Zr–N bond scission in ZrF3-NHZr(OH)3 (oxidized Zr nitride surface cluster) by aqueous H2O2 with retention of the O–O bond (3 further explicit waters, etchant at 1 mol/L, a path on which the metal first binds the new group) was studied in ωB97M-V/SMD//B3LYP-D4 (remark: this method missed its lab check; the change with temperature is unreliable; the metal has fewer neighbors than in many solids, so may react far more easily than its film; the metal may hold too few waters; ωB97M-V's barriers on metals are below measured ones; forms with a further bridge, which can be much lower, were left out), where its ΔG‡(80 °C, largest rise from reactants or any earlier minimum) equals 52.7 kJ mol⁻¹ and its log10(k_Eyring/s⁻¹) per bond at 80 °C with 1 mol/L etchant equals 5.1.
Within transition-state theory on rev-vdW-DF2//r2SCAN+rVV10, MoO2Cl2 adsorbed on a full inhibitor layer of isopropanol (bound by iPrOH → C3H7O* + ½ H2; 3.9 per nm²) on bare Mo(110) surface (1.54 nm² cell) (remark: not checked against measurements; with estimated vibrations) is found to have an Arrhenius E_a for molecular desorption at 400 °C of 0.71 eV, a common logarithm of k_des in s⁻¹ for the molecularly adsorbed species leaving intact at 250 °C of 11.3 and a common logarithm of k_des in s⁻¹ for the molecularly adsorbed species leaving intact at 400 °C of 12.8.